DFT results

According to r²SCAN molecular dynamics, the recoil ejection of H2O from the surface of rearranged form of amorphous SiO2 with OH, then modified (added HF: 4.1 per nm²) (kick along the outward normal to the group H2O as a whole, which has no covalent bonds to the surface and whose H is outermost, 1.45 nm² cell at 0 K) (remark: not checked against measurements; may be off, as the trajectory didn't conserve energy well; a learned potential made the glass) has an estimated outward kinetic energy Ek retained by H₂O after ejection by a recoil of 1.048 eV of 0.02 eV.